We ran RPBE//r²SCAN+rVV10 on the reaction N-H* + Ti(NMe2)4 → N-Ti(NMe2)3* + HNMe2 (first ligand exchange) on (10-10)-oriented GaN functionalized with a single NH2 at every surface Ga site and a single H at every surface N site (lateral cell size 0.99 nm²) (remark: r2SCAN+rVV10 missed its lab check on barriers) and found that its activation energy from the adsorbed state is 1.07 eV, its TS energy relative to isolated reactants is 2.44 eV and its back-reaction barrier from the surface-bound products is 0.31 eV.
We ran PBEsol on r²SCAN geometries on Ti_i in Si-rich a-SiN:H with 13 at.% H (mean over the most stable site of each cell) (remark: not checked against measurements; the glass is a bond-switching model) and found that its (+1/0) donor level above the valence band is 0.80 eV.
We ran rev-vdW-DF2 on the reaction Cu(CH3C(O)CHC(CH2)O)(acac)* → Cu(acac)* + CH3C(O)CHC(CH2)O* on Al/Cu-terminated θ-CuAl2(101) (acac: acetylacetonate) (remark: the saddle has no imaginary mode on a rigid slab; further bonds break past the saddle) and found that its breaking Cu-C bond distance at the TS is 2.42 Å, its q_Bader(ads) at the TS is -2.84 e and its ZPE correction to the forward barrier is -0.01 eV.
We ran r²SCAN+rVV10 on NH2 adsorbed at bare 4H-SiC (11-20) (molecularly adsorbed at 0.93 per nm²) and found that its shortest N_ads–Si_surf bond distance is 1.71 Å and its largest adsorption-induced change in N-H bond length is -0.014 Å.
When random substitution of iridium by indium in iridium in Fm-3m, #225 (defect-to-lattice-site ratio 2.9:100) is calculated with r²SCAN on PBEsol geometries, the estimated relative weight of Ir states in the Fermi-level PDOS is 99 % and the estimated relative weight of In states in the Fermi-level PDOS is 1 %.
We ran RPBE-D3//r²SCAN+rVV10 on AlMe2(OiPr) adsorbed on hydroxylated β-Ga2O3(010), with 5.8 terminal OH and 5.8 bridging OH per nm² (coverage 0.73 per nm², intact) (remark: not checked against measurements; counts from the monomer, though the vapour can be largely dimers; a bond of the surface opens) and found that its binding energy to the surface (negative if bound) is -1.79 eV.
We ran BEEF-vdW on rescaled rev-vdW-DF2 geometries on a single substitutional Pd impurity in the surface plane of Ru(10-10) (remark: the same calculation in rev-vdW-DF2 missed its lab check on pure metals) and found that its Pd-for-Ru substitution energy vs. solid palladium and ruthenium is -0.39 eV and its impurity segregation energy, E(this site) − E(same site type 4.6 Å deep) is -0.92 eV.
We ran HSE06 on r²SCAN geometries on a Ga atom (bonded to 4 O and 1 H; to 4 O without the defect; 1.91 Å from the defect) at interstitial H (charge -1; as H on metal; nearest metals In at 1.8 Å, Ga at 1.9 Å, Ga at 2.3 Å, In at 2.6 Å and Ga at 3.7 Å) in amorphous mixed oxide of indium, gallium and zinc in the atomic proportions 3:2:1 (remark: such values missed their lab check; a learned potential made the glass; usually not the lowest form at this charge; includes a lasting rearrangement of the glass) and found that its gallium-71 quadrupolar coupling C_Q is -10.4 MHz.
When the recoil ejection of Mo from the surface of initially bare Mo(100), then modified (added F: 5.1 per nm²) (kick along the outward normal to the Mo atom, which has 9 Mo-Mo and 1 Mo-F bonds to the surface and lies 1.48 Å below the highest atom, 0.79 nm² cell at 0 K, one trajectory after a recoil of 7.082 eV) is calculated with r²SCAN molecular dynamics, the restoring force F acting on the recoiling Mo atom at 15.25 fs is 4.86 eV/Å, the restoring force F acting on the recoiling Mo atom at 32.52 fs is 2.21 eV/Å, the restoring force F acting on the recoiling Mo atom at 51.16 fs is 1.65 eV/Å, the restoring force F acting on the recoiling Mo atom at 74.04 fs is 1.53 eV/Å, the restoring force F acting on the recoiling Mo atom at 103.46 fs is 1.10 eV/Å and the restoring force F acting on the recoiling Mo atom at 136.15 fs is 0.75 eV/Å.
We ran HSE06 ΔSCF on r²SCAN geometries on an O atom (of a hydroxyl; neighbours Ga at 1.99 Å (which has 5 O), Zn at 2.25 Å (4 O), In at 2.28 Å (6 O); H at 1.003 Å; 1.0 Å from the defect) at interstitial H (charge +1; as a hydroxyl; nearest metals Zn at 2.3 Å, In at 2.4 Å, Ga at 2.6 Å, In at 2.6 Å and Ga at 2.8 Å) in amorphous mixed oxide of indium, gallium and zinc in the atomic proportions 1:2:1 (remark: a learned potential made the glass; without the cell's charged background, about 0.2 eV higher per unit of positive charge) and found that its O 1s XPS binding energy shift vs. the mean over O atoms in the defect-free film is 0.97 eV.
We ran DD-r²SCAN on C on O's site next to Mo on In's site in bixbyite In2O3 in Ia-3 (in its lowest form at each charge) (remark: not checked against measurements) and found that its Ω_rel for q = +3 with EF at the valence-band maximum is 4.8 Å^3, its relaxation volume in charge state +3 with the Fermi level at the conduction band minimum is 21.8 Å^3, its (dE_f/dε_∥)_min over orientations, (001) biaxial strain, tension positive, q = +3, EF = E_VBM is -115 meV/%, its largest (most positive) strain derivative of the formation energy among defect orientations, (001) biaxial tension, charge state +3, Fermi level at the valence band maximum is 28 meV/%, its minimum ∂E_form/∂ε over orientations, uniaxial tension along [110] with lateral relaxation, charge state +3, Fermi level at Ev is -68 meV/% and its max ∂E_form/∂ε for [110] uniaxial stress, tension positive, maximum taken over orientations, charge state q = +3, εF = VBM is 22 meV/%.
We ran optB86b-vdW on a 4-layer stack of WSe2 in AbA BcB AbA BaB stacking (sites lettered from the bottom, anions in capitals) (remark: not checked against measurements; sensitive to the choice of valence shells) and found that its per-interface interlayer cohesive energy is 25.00 meV/Å^2.